Computed values

Q: What does HSE12 give for the Ag_Pt defect (next to 1 Au, 10 Pt and 1 Sn) in Pt4AuSn [P21/m, No. 11] (1 in 16)?
A: The density of states within about 0.4 eV of the Fermi level is 0.268 states/eV per atom.

Q: What does DFT-HSE06 give for the Ru_Fe defect in FeCo2 [P-3m1, No. 164] (1 in 12) (remark: doubtful: the run may have ended in a false, metastable or unconverged electronic or spin state)?
A: The density of states within about 0.4 eV of the Fermi level is 0.229 states/eV per atom, the spin polarisation near the Fermi level is -0.16 % and the net spin moment of the cell is 83.31 μB.

Q: What does HISS give for the Al_Mg⁰ defect in MgNi2Al [Fm-3m, No. 225] (32-atom cell)?
A: The density of states within about 0.4 eV of the Fermi level is 0.367 states/eV per atom.

Q: What does DFT-HSE06 give for the Al_Pt⁰ defect in CaPtPdAl2 [P4/nmm, No. 129] (40-atom cell)?
A: The density of states within about 0.4 eV of the Fermi level is 0.384 states/eV per atom.

Task: estimate the DFT-PBEsol result for a neutral Sr vacancy (next to 5 Ga and 3 Ir) in Sr2IrGa2 [C2/m] (30-atom cell).
Answer: density of states within about 0.4 eV of the Fermi level 0.664 states/eV per atom

Task: estimate the DFT-r2SCAN result for Ba3Nb2TiO9 [P-3m1, No. 164].
Answer: density of states within about 0.4 eV of the Fermi level 0.242 states/eV per atom

Task: estimate the DFT (LDA) result for the Va_Sc⁰ defect (16-fold site) in Sc3Cu2Al7 [C2/m, No. 12] (36-atom cell).
Answer: density of states within about 0.4 eV of the Fermi level 0.430 states/eV per atom

Task: estimate the r2SCAN+D3(BJ) result for TaMo2ReSe8 [Pmm2, No. 25] (remark: doubtful: the cells may be in different spin or electronic states, so their differences needn't come from the stated change).
Answer: density of states within about 0.4 eV of the Fermi level 0.397 states/eV per atom, shear modulus (Hill average) 35.08 GPa and Young's modulus (Hill average) 85.48 GPa

Q: What does DFT-PBEsol give for Ta2WMo2Si3 [C2/c, No. 15]?
A: The density of states within about 0.4 eV of the Fermi level is 0.495 states/eV per atom.

Task: estimate the MS-PBEl result for TiCu2Al [P63/mmc].
Answer: density of states within about 0.4 eV of the Fermi level 0.436 states/eV per atom

Q: What does DFT-PBEsol give for the S_C defect in Fe2CoGaC [P2/m, No. 10] (1 in 6)?
A: The density of states within about 0.4 eV of the Fermi level is 0.950 states/eV per atom, the spin polarisation near the Fermi level is -30.00 %, the net spin moment of the cell is 12.73 μB and the largest spin moment on one atom is 1.419 μB.

Q: What does DFT-r2SCAN give for the W_Co⁰ defect (site 1 of 4) in Nb2WCo9 [P4/mmm, No. 123] (48-atom cell)?
A: The density of states within about 0.4 eV of the Fermi level is 0.785 states/eV per atom.

Task: estimate the HISS result for A15 V3Ir.
Answer: density of states within about 0.4 eV of the Fermi level 0.366 states/eV per atom

Task: estimate the r2SCAN+D3(BJ) result for the Va_N⁰ defect (site 3 of 4) in ordered Zr1.25Ti0.75N [Pmm2, No. 25] (36-atom cell).
Answer: density of states within about 0.4 eV of the Fermi level 0.567 states/eV per atom

Task: estimate the r2SCAN+D3(BJ)-ATM result for the Va_Mg⁰ defect in Ca5Mg [P4/mmm, No. 123] (24-atom cell).
Answer: density of states within about 0.4 eV of the Fermi level 1.033 states/eV per atom

Q: What does r2SCAN-L give for Al8C3N4 [R-3m, No. 166]?
A: The density of states within about 0.4 eV of the Fermi level is 0.092 states/eV per atom.

Task: estimate the LAK result for Mg2Pd6B [Fm-3m, No. 225].
Answer: density of states within about 0.4 eV of the Fermi level 0.335 states/eV per atom

Q: What does DFT-r2SCAN give for ytterbium nickel borocarbide [I4/mmm, No. 139] (remark: doubtful: the average over energy may be far from the value at the Fermi level itself, and can even change the other way)?
A: The density of states within about 0.4 eV of the Fermi level is 1.608 states/eV per atom.

Q: What does r2SCAN+rVV10 give for Ga substituting for Zn in YSc2Zn [P4/mmm] (1 in 8)?
A: The density of states within about 0.4 eV of the Fermi level is 1.124 states/eV per atom.

Q: What does DFT-HSE06 give for FeCo11Ni3Cu3 [Cm, No. 8] (close pair) (remark: doubtful: the run may have ended in a false, metastable or unconverged electronic or spin state)?
A: The density of states within about 0.4 eV of the Fermi level is 0.309 states/eV per atom, the spin polarisation near the Fermi level is -31.49 %, the net spin moment of the cell is 52.74 μB and the largest spin moment on one atom is 3.272 μB.

Task: estimate the r2SCAN+rVV10 result for Zr substituting for Sn in Ti3Sn [Pm-3m] (1 in 8).
Answer: density of states within about 0.4 eV of the Fermi level 1.262 states/eV per atom

Q: What does DFT-HSE06 give for Y2PdGa [P4/mmm, No. 123]?
A: The density of states within about 0.4 eV of the Fermi level is 0.458 states/eV per atom.

Task: estimate the HSEsol result for K replacing Ti in tetragonal dititanium carbide (Ti2C) [I4_1/amd] (1 out of 16).
Answer: density of states within about 0.4 eV of the Fermi level 0.404 states/eV per atom

Q: What does DFT-HSE06 give for Ca2Sc2AlZn7 [Cmm2, No. 35] (close pair) (remark: doubtful: the average over energy may be far from the value at the Fermi level itself, and can even change the other way)?
A: The density of states within about 0.4 eV of the Fermi level is 0.392 states/eV per atom.

Q: What does DFT-r2SCAN give for Rh substituting for Pt in Pt2Sn3 [P63/mmc] (25% Rh)?
A: The density of states within about 0.4 eV of the Fermi level is 0.303 states/eV per atom.

Q: What does DFT-PBEsol give for the Sn_Ag⁰ defect (10-fold site) in Ag12In6Sn [R-3, No. 148] (38-atom cell)?
A: The density of states within about 0.4 eV of the Fermi level is 0.294 states/eV per atom.

Task: estimate the vdW-DF-cx result for the Pd_Pt defect in MgTiIrPt [I-4m2, No. 119] (1 in 8).
Answer: density of states within about 0.4 eV of the Fermi level 0.395 states/eV per atom

Task: estimate the HSE06+D3(BJ) result for the Sn_Pt⁰ defect (site 1 of 2) in TiSnPt2Se8 [P3m1, No. 156] (36-atom cell).
Answer: density of states within about 0.4 eV of the Fermi level 0.102 states/eV per atom

Task: estimate the DFT-r2SCAN result for L12 AuCu3.
Answer: density of states within about 0.4 eV of the Fermi level 0.270 states/eV per atom

Q: What does HISS give for La2Pt4InSi3 [C222, No. 21]?
A: The density of states within about 0.4 eV of the Fermi level is 0.383 states/eV per atom.

Q: What does r2SCAN+SOC give for Au substituting for Zn (next to 2 Sc, 2 Y and 10 Zn) in YScZn6 [P4/mmm] (1 in 24)?
A: The density of states within about 0.4 eV of the Fermi level is 0.264 states/eV per atom.

Q: What does DFT-r2SCAN give for rock-salt TiN [Fm-3m]?
A: The density of states within about 0.4 eV of the Fermi level is 0.411 states/eV per atom.